With r2SCAN+rVV10//rev-vdW-DF2, we obtain for solid Hf(C8H14NO2)2(NEt2)2 (C8H14NO2 has SMILES COCCN=C(C)C=C(C)[O-]) (molecular crystal, space group P21/c, 4 formula units per primitive cell, hypothetical packing copied from the Zr analogue) (remark: the same calculation in rev-vdW-DF2 missed its lab check on differences between like compounds) a vibrationless sublimation energy Δ_subE at 0 K of 166.1 kJ mol⁻¹ and a heat of sublimation at 298 K (approximated as static energy − 2RT) of 161.2 kJ mol⁻¹.
With r2SCAN+rVV10//rev-vdW-DF2, we obtain for solid Cr(thd)2(bipy) (molecular crystal, space group Pbcn, 4 formula units per primitive cell) (remark: the same calculation in rev-vdW-DF2 missed its lab check on differences between like compounds) a vibrationless sublimation energy Δ_subE at 0 K of 176.7 kJ mol⁻¹ and a heat of sublimation at 298 K (approximated as static energy − 2RT) of 171.7 kJ mol⁻¹.
With PBE0-D4//rev-vdW-DF2, we obtain for solid Ga(thd)3 (ordered model of a disordered molecular solid, space group C2/c, 4 formula units in the primitive cell, assumed isostructural with the scandium analog) (remark: the same calculation in rev-vdW-DF2 missed its lab check on differences between like compounds) a vibrationless sublimation energy Δ_subE at 0 K of 125.1 kJ mol⁻¹, a heat of sublimation at 298 K (approximated as static energy − 2RT) of 120.1 kJ mol⁻¹ and a D4 London dispersion contribution to the sublimation energy (no vibrations) of 161.1 kJ mol⁻¹.
Calculations on solid Yb(C2H12B2N)2(thf)2 (C2H12B2N has SMILES [BH3-][N+]([BH3-])(C)C) (molecular solid, space group: P21/c, formula units per primitive cell: 4) with PBE0-D4//rev-vdW-DF2 (remark: the same calculation in rev-vdW-DF2 missed its lab check on differences between like compounds; the crystal's bond lengths may be wrong, to judge by measurements) yield a vibrationless sublimation energy Δ_subE at 0 K of 127.6 kJ mol⁻¹, a heat of sublimation at 298 K (approximated as static energy − 2RT) of 122.7 kJ mol⁻¹ and a D4 London dispersion contribution to the sublimation energy (no vibrations) of 123.3 kJ mol⁻¹.
Calculations on solid Bi(C10H21O)3 (C10H21O has SMILES CC(C)C([O-])(C(C)C)C(C)C) (molecular solid, space group: P21/c, formula units per primitive cell: 4) with PBE0-D4//rev-vdW-DF2 (remark: the same calculation in rev-vdW-DF2 missed its lab check on differences between like compounds) yield a vibrationless sublimation energy Δ_subE at 0 K of 136.5 kJ mol⁻¹, a heat of sublimation at 298 K (approximated as static energy − 2RT) of 131.6 kJ mol⁻¹ and a D4 London dispersion contribution to the sublimation energy (no vibrations) of 163.6 kJ mol⁻¹.
Calculations on solid C12H37B2N5Si2 (SMILES CN(C)B(N[Si](C)(C)C)N(B(N(C)C)N(C)C)[Si](C)(C)C) (molecular solid, space group: P21/c, formula units per primitive cell: 4) with PBE0-D4//rev-vdW-DF2 (remark: the same calculation in rev-vdW-DF2 missed its lab check on differences between like compounds) yield a vibrationless sublimation energy Δ_subE at 0 K of 97.9 kJ mol⁻¹, a molar sublimation enthalpy Δ_subH_m(298 K) of 94.1 kJ mol⁻¹ and a D4 London dispersion contribution to the sublimation energy (no vibrations) of 118.0 kJ mol⁻¹.
With r2SCAN+rVV10//rev-vdW-DF2, we obtain for the sublimation 1/2 Al2(tBu)4(CH5N2)2(s) → AlC9H23N2(g) (CH5N2 has SMILES CN[NH-]) (molecular crystal, space group P21/c, 4 formula units per primitive cell, hypothetical packing copied from the Ga analogue) (remark: the same calculation in rev-vdW-DF2 missed its lab check on differences between like compounds) a vibrationless sublimation energy Δ_subE at 0 K of 174.9 kJ mol⁻¹ and a heat of sublimation at 298 K (approximated as static energy − 2RT) of 169.9 kJ mol⁻¹.
Calculations on solid Pr(C13H23)3 (C13H23 has SMILES C=C(C=C([CH2-])C(C)(C)C)C(C)(C)C) (molecular solid, space group: P-1, formula units per primitive cell: 2) with rev-vdW-DF2 (remark: this method missed its lab check on differences between like compounds; this functional's sublimation energies depend on the pseudopotentials) yield a vibrationless sublimation energy Δ_subE at 0 K of 173.3 kJ mol⁻¹, a heat of sublimation at 298 K (approximated as static energy − 2RT) of 168.3 kJ mol⁻¹, a ΔE (crystal → unrelaxed gas-phase molecules) of 178.1 kJ mol⁻¹ and a molecular relaxation energy (gas-phase minimum minus isolated molecule at its crystal geometry) of -4.8 kJ mol⁻¹.
Calculations on solid Zn(C17H32N3)2 (C17H32N3 has SMILES CCN(CC)C(=NC1CCCCC1)[N-]C1CCCCC1) (molecular solid, space group: P21/c, formula units per primitive cell: 4) with r2SCAN-D4//rev-vdW-DF2 (remark: the same calculation in rev-vdW-DF2 missed its lab check on differences between like compounds) yield a vibrationless sublimation energy Δ_subE at 0 K of 173.4 kJ mol⁻¹, a heat of sublimation at 298 K (approximated as static energy − 2RT) of 168.5 kJ mol⁻¹ and a D4 London dispersion contribution to the sublimation energy (no vibrations) of 124.6 kJ mol⁻¹.
Calculations on the sublimation Ti2(C11H17)2F6(s) → Ti2(C11H17)2F6(g) (C11H17 has SMILES CCc1c(C)c(C)[c-](C)c1C) (molecular solid, space group: P21/c, formula units per primitive cell: 8) with rev-vdW-DF2 (remark: this method missed its lab check on differences between like compounds; this functional's sublimation energies depend on the pseudopotentials) yield a vibrationless sublimation energy Δ_subE at 0 K of 156.8 kJ mol⁻¹, a heat of sublimation at 298 K (approximated as static energy − 2RT) of 151.8 kJ mol⁻¹, a ΔE (crystal → unrelaxed gas-phase molecules) of 164.2 kJ mol⁻¹ and a molecular relaxation energy (gas-phase minimum minus isolated molecule at its crystal geometry) of -7.4 kJ mol⁻¹.
Calculations on solid Cd(C17H29)2 (C17H29 has SMILES CC(C)(C)c1cc(C(C)(C)C)[c-](C(C)(C)C)c1) (molecular solid, space group: P21/c, formula units per primitive cell: 2) with PBE0-D4//rev-vdW-DF2 (remark: the same calculation in rev-vdW-DF2 missed its lab check on differences between like compounds) yield a vibrationless sublimation energy Δ_subE at 0 K of 129.6 kJ mol⁻¹, a heat of sublimation at 298 K (approximated as static energy − 2RT) of 124.7 kJ mol⁻¹ and a D4 London dispersion contribution to the sublimation energy (no vibrations) of 159.4 kJ mol⁻¹.
With rev-vdW-DF2, we obtain for solid Cr(thd)3 (ordered model of a disordered molecular solid, space group C2/c, 4 formula units in the primitive cell, assumed isostructural with the scandium analog) (remark: this method missed its lab check on differences between like compounds; this functional's sublimation energies depend on the pseudopotentials) a vibrationless sublimation energy Δ_subE at 0 K of 150.3 kJ mol⁻¹, a heat of sublimation at 298 K (approximated as static energy − 2RT) of 145.4 kJ mol⁻¹, a ΔE (crystal → unrelaxed gas-phase molecules) of 163.7 kJ mol⁻¹ and a molecular relaxation energy (gas-phase minimum minus isolated molecule at its crystal geometry) of -13.4 kJ mol⁻¹.
With r2SCAN-D4//rev-vdW-DF2, we obtain for the sublimation 1/2 Ti2(C7H17N2O)2(OiPr)6(s) → TiC16H38N2O4(g) (C7H17N2O has SMILES CN(C)CC([O-])CN(C)C) (ordered model of a disordered molecular solid, space group C2/c, 4 formula units in the primitive cell, assumed isostructural with the zirconium analog) (remark: the same calculation in rev-vdW-DF2 missed its lab check on differences between like compounds; the molecule's bonding changes as it leaves the crystal) a vibrationless sublimation energy Δ_subE at 0 K of 92.6 kJ mol⁻¹ and a heat of sublimation at 298 K (approximated as static energy − 2RT) of 87.7 kJ mol⁻¹.
Calculations on solid Fe(C5F5)(C5H5) (C5F5 has SMILES Fc1c(F)c(F)[c-](F)c1F) (molecular solid, space group: P21/m, formula units per primitive cell: 2) with rev-vdW-DF2 (remark: this method missed its lab check on differences between like compounds; this functional's sublimation energies depend on the pseudopotentials) yield a vibrationless sublimation energy Δ_subE at 0 K of 80.2 kJ mol⁻¹, a molar sublimation enthalpy Δ_subH_m(298 K) of 75.0 kJ mol⁻¹, a ΔE (crystal → unrelaxed gas-phase molecules) of 80.6 kJ mol⁻¹ and a molecular relaxation energy (gas-phase minimum minus isolated molecule at its crystal geometry) of -0.4 kJ mol⁻¹.
With rev-vdW-DF2, we obtain for solid Sn(C10H20NO3)(OtBu) (C10H20NO3 has SMILES CC(C)([O-])CN(CC[O-])CC(C)(C)[O-]) (molecular solid, space group: P21/c, formula units per primitive cell: 8) (remark: this method missed its lab check on differences between like compounds; this functional's sublimation energies depend on the pseudopotentials) a vibrationless sublimation energy Δ_subE at 0 K of 130.5 kJ mol⁻¹, a heat of sublimation at 298 K (approximated as static energy − 2RT) of 125.6 kJ mol⁻¹, a ΔE (crystal → unrelaxed gas-phase molecules) of 137.9 kJ mol⁻¹ and a molecular relaxation energy (gas-phase minimum minus isolated molecule at its crystal geometry) of -7.4 kJ mol⁻¹.
Calculations on solid Cu(C5H2F7N2)2 (C5H2F7N2 has SMILES N=C(C(F)=C([NH-])C(F)(F)F)C(F)(F)F) (molecular solid, space group: P42/n, formula units per primitive cell: 4) with rev-vdW-DF2 (remark: this method missed its lab check on differences between like compounds; this functional's sublimation energies depend on the pseudopotentials) yield a vibrationless sublimation energy Δ_subE at 0 K of 111.1 kJ mol⁻¹, a molar sublimation enthalpy Δ_subH_m(298 K) of 106.6 kJ mol⁻¹, a ΔE (crystal → unrelaxed gas-phase molecules) of 120.8 kJ mol⁻¹ and a molecular relaxation energy (gas-phase minimum minus isolated molecule at its crystal geometry) of -9.7 kJ mol⁻¹.
Calculations on solid Ti(iPr-amd)2Cl2 (molecular crystal, space group P21/c, Z = 8 in the primitive cell, hypothetical structure based on the Zr analogue) with rev-vdW-DF2 (remark: this method missed its lab check on differences between like compounds; the crystal wasn't fully relaxed; this functional's sublimation energies depend on the pseudopotentials) yield a vibrationless sublimation energy Δ_subE at 0 K of 137.0 kJ mol⁻¹, a heat of sublimation at 298 K (approximated as static energy − 2RT) of 132.1 kJ mol⁻¹, a ΔE (crystal → unrelaxed gas-phase molecules) of 153.5 kJ mol⁻¹ and a molecular relaxation energy (gas-phase minimum minus isolated molecule at its crystal geometry) of -16.4 kJ mol⁻¹.
Calculations on solid Os(C11H18)(cod) (C11H18 has SMILES C=C(CC(C)=C([CH2-])C)[C-](C)C) (molecular crystal, space group P21/c, Z = 4 in the primitive cell, hypothetical structure based on the Ru analogue) with r2SCAN-D4//rev-vdW-DF2 (remark: the same calculation in rev-vdW-DF2 missed its lab check on differences between like compounds) yield a vibrationless sublimation energy Δ_subE at 0 K of 112.4 kJ mol⁻¹, a heat of sublimation at 298 K (approximated as static energy − 2RT) of 107.5 kJ mol⁻¹ and a D4 London dispersion contribution to the sublimation energy (no vibrations) of 77.5 kJ mol⁻¹.
With PBE0-D4//rev-vdW-DF2, we obtain for the sublimation 1/3 Cu3(C9H15N2)3(s) → CuC9H15N2(g) (C9H15N2 has SMILES CC(C)c1cc(C(C)C)[n-]n1) (molecular solid, space group: P21/c, formula units per primitive cell: 4) (remark: the same calculation in rev-vdW-DF2 missed its lab check on differences between like compounds) a vibrationless sublimation energy Δ_subE at 0 K of 346.3 kJ mol⁻¹ and a heat of sublimation at 298 K (approximated as static energy − 2RT) of 341.3 kJ mol⁻¹.
Calculations on solid Ta(C5H15N2Si)2Cl3 (C5H15N2Si has SMILES CN(C)[N-][Si](C)(C)C) (molecular solid, space group: P21/c, formula units per primitive cell: 8) with PBE0-D4//rev-vdW-DF2 (remark: the same calculation in rev-vdW-DF2 missed its lab check on differences between like compounds) yield a vibrationless sublimation energy Δ_subE at 0 K of 120.1 kJ mol⁻¹, a heat of sublimation at 298 K (approximated as static energy − 2RT) of 115.2 kJ mol⁻¹ and a D4 London dispersion contribution to the sublimation energy (no vibrations) of 120.5 kJ mol⁻¹.
Calculations on solid Zr(C15H28N3)2(NMe2)2 (C15H28N3 has SMILES CN(C)C(=NC1CCCCC1)[N-]C1CCCCC1) (molecular crystal, space group P21/c, 4 formula units per primitive cell) with rev-vdW-DF2 (remark: this method missed its lab check on differences between like compounds; this functional's sublimation energies depend on the pseudopotentials) yield a vibrationless sublimation energy Δ_subE at 0 K of 192.2 kJ mol⁻¹, a heat of sublimation at 298 K (approximated as static energy − 2RT) of 187.3 kJ mol⁻¹, a ΔE (crystal → unrelaxed gas-phase molecules) of 201.2 kJ mol⁻¹ and a molecular relaxation energy (gas-phase minimum minus isolated molecule at its crystal geometry) of -9.0 kJ mol⁻¹.
With PBE0-D4//rev-vdW-DF2, we obtain for the sublimation 1/2 Mg2(tBu)4(s) → MgC8H18(g) (molecular solid, space group: P21/c, formula units per primitive cell: 4) (remark: the same calculation in rev-vdW-DF2 missed its lab check on differences between like compounds) a vibrationless sublimation energy Δ_subE at 0 K of 110.6 kJ mol⁻¹ and a heat of sublimation at 298 K (approximated as static energy − 2RT) of 105.7 kJ mol⁻¹.
Calculations on the sublimation Mn2(C7H12N3)2(C5H5)2(s) → Mn2(C7H12N3)2(C5H5)2(g) (C7H12N3 has SMILES C1CN=C2[N-]CCCN2C1) (molecular crystal, space group P-1, 1 formula unit per primitive cell) with r2SCAN+rVV10//rev-vdW-DF2 (remark: the same calculation in rev-vdW-DF2 missed its lab check on differences between like compounds; the crystal's bond lengths may be wrong, to judge by measurements) yield a vibrationless sublimation energy Δ_subE at 0 K of 192.4 kJ mol⁻¹ and a molar sublimation enthalpy Δ_subH_m(298 K) of 186.6 kJ mol⁻¹.
Calculations on solid Zr(C5Me5)2H2 (molecular crystal, space group P21212, 8 formula units per primitive cell) with PBE0-D4//rev-vdW-DF2 (remark: the same calculation in rev-vdW-DF2 missed its lab check on differences between like compounds) yield a vibrationless sublimation energy Δ_subE at 0 K of 100.5 kJ mol⁻¹, a heat of sublimation at 298 K (approximated as static energy − 2RT) of 95.5 kJ mol⁻¹ and a D4 London dispersion contribution to the sublimation energy (no vibrations) of 114.1 kJ mol⁻¹.